[DFT (PBEsol)] AlGaSSe2 in Cc, monoclinic: mean electronic relative permittivity = 5.354, long-wavelength refractive index (mean over directions) = 2.314
[DFT (PBEsol)] Na2YSbTe4 in P2/m (remark: doubtful): mean electronic relative permittivity = 11.01, long-wavelength refractive index (mean over directions) = 3.318
[DFT (PBEsol)] KNaZn2Sb2 in P-3m1, trigonal (remark: doubtful): mean electronic relative permittivity = 14.63, mean lattice thermal conductivity at 300 K = 1.740 W/(m K), lattice thermal conductivity across the c axis at 300 K = 2.431 W/(m K), lattice thermal conductivity along the c axis at 300 K = 0.358 W/(m K), mean lattice thermal conductivity at 300 K with a single isotope of each element = 1.755 W/(m K), long-wavelength refractive index (mean over directions) = 3.825
[DFT (PBEsol)] Ac4AsPH4Br2 in C2/m (remark: doubtful): mean electronic relative permittivity = 8.024, long-wavelength refractive index (mean over directions) = 2.833
[r2SCAN meta-GGA] MgAu2S4 in I4_1/a, tetragonal (remark: doubtful): mean electronic relative permittivity = 10.96, long-wavelength refractive index (mean over directions) = 3.310
[DFT (PBEsol)] K2CdThTeS3 in Pm: mean electronic relative permittivity = 5.701, long-wavelength refractive index (mean over directions) = 2.388
[r2SCAN meta-GGA] Zn4TaNbN6 in Cm, monoclinic: mean electronic relative permittivity = 6.647, long-wavelength refractive index (mean over directions) = 2.578
[EV93] CuBC4N4 in P-43m, -1.5% uniaxial strain along [001]: mean electronic relative permittivity = 3.177, long-wavelength refractive index (mean over directions) = 1.782, birefringence (extraordinary less ordinary index) = -0.017